DFT results

r2SCAN+rVV10 gives a loss peak (mostly the O-H stretch of OH bonded to Si) in the infrared difference spectrum (after less before, reacting groups only, field normal to the surface, 20 cm-1 line width) of the step O-H* + SiMe3(OMe) → O-SiMe2(OMe)* + CH4 on amorphous SiO₂ with 4.1 OH/nm² (A_cell = 1.5 nm²) (remark: not checked against measurements; one small patch, and a learned potential made the glass; the product may have lower forms) an infrared intensity lost (per cell, as that of one line of the same height) of 110 km/mol.